DFT results

According to PET-OMat-S (machine-learned potential), monoclinic GaIn3SbN3 [Pm] (remark: doubtful: the cell and its end members may not have kept one structure) has a mixing energy relative to In3GaN4 and In3GaSb4 in the Pm structure of 177.7 meV/atom.